stack of two TiOBr monolayers | r2SCAN+rVV10 | work of separation 0.238 J/m² | shear stiffness 16.6 GPa/nm | gap between the layers' outermost nuclei 2.900 Å
triclinic Nb2Se9 (001)/cubic ZnFe2O4 (100) | r2SCAN+rVV10 | work of separation 1.21 J/m² | shortest distance across 1.96 Å | interface dipole -0.44 eV
Cr(110) on MgGa2O4(001) (spinel structure) | r2SCAN+rVV10 (remark: this method failed a lab check: a work of adhesion's change between two substrates) | work of separation 1.58 J/m² | work of adhesion (at most twice the metal's surface energy) 1.58 J/m² | contact angle 120 degrees
B1 MgO (100)/orthorhombic Al4CO4 (010) | r2SCAN+rVV10 | work of separation 0.72 J/m² | shortest distance across 1.89 Å | interface dipole -1.44 eV
cubic KMgF3 (100)/tetragonal AlInP2 (001) [zincblende (100)] | r2SCAN+rVV10 | work of separation 0.71 J/m² | shortest distance across 2.24 Å | interface dipole -0.02 eV
monoclinic Ta2Te3 (20-1)/orthorhombic Cu2GeTe3 (010) | r2SCAN+rVV10 | work of separation 0.24 J/m² | shortest distance across 2.83 Å | contact potential 0.18 eV
P-3c1 Mg4Nb2O9(0001) on P4/nmm SnO(001) | r2SCAN+rVV10 | work of separation 0.38 J/m² | shortest distance across 3.01 Å | interface dipole 0.40 eV
cubic Ir (100)/half-Heusler NbFeSb (100) | r2SCAN+rVV10 (remark: this method failed a lab check: work of separation) | work of separation 4.92 J/m²
Ni (111) coating on HfO2 (110) (polar orthorhombic hafnia type) | r2SCAN+rVV10 (remark: this method failed a lab check: a work of adhesion's change between two substrates) | work of separation 1.89 J/m² | work of adhesion (at most twice the metal's surface energy) 1.89 J/m² | contact angle 104 degrees
Rh (111) coating on Hf-terminated orthorhombic perovskite-type SrHfO3 (101) | r2SCAN+rVV10 (remark: this method failed a lab check: a work of adhesion's change between two substrates) | work of separation 1.67 J/m² | work of adhesion (at most twice the metal's surface energy) 1.67 J/m² | contact angle 112 degrees
Ni (001) coating on TaN (10−10) (tungsten carbide type) | r2SCAN+rVV10 | work of separation 3.05 J/m² | work of adhesion (at most twice the metal's surface energy) 3.05 J/m² | contact angle 87 degrees | spacing 1.82 Å
hexagonal Ti2GaC (0001)/trigonal Mg4Ta2O9 (0001) | r2SCAN+rVV10 (remark: this method failed a lab check: work of separation) | work of separation 2.56 J/m²
rhombohedral Ca2AsI (10-14)/cubic RbAu (110) | r2SCAN+rVV10 | work of separation 0.46 J/m² | shortest distance across 2.95 Å | interface dipole 0.79 eV
Fm-3m TaN(100) on Pm-3m HoRh(100) | r2SCAN+rVV10 | work of separation 2.97 J/m² | shortest distance across 2.42 Å | contact potential -0.28 eV
hexagonal VP (10-10)/NaCl-type ErAs (100) | r2SCAN+rVV10 | work of separation 1.04 J/m² | shortest distance across 2.33 Å | contact potential 0.74 eV
P6/mmm BaAg5(0001) on P-4m2 AlInP2(100) [zincblende (110)] | r2SCAN+rVV10 (remark: this method failed a lab check: work of separation) | work of separation 1.23 J/m²